DFT results

compound, case, method, remark, "E_seg (vs. equivalent site 4.1 Å deep, negative when this site is preferred) [eV]"
"Sb_Nb in NbSi2(10-12) (Si-terminated, site depth 0.7 Å)", Sb relaxes off the site, r2SCAN+rVV10 on rescaled rev-vdW-DF2 geometries, "the same calculation in rev-vdW-DF2 missed its lab check on pure metals; reference state: metastable, as a structure with a displaced host atom lies lower", -3.97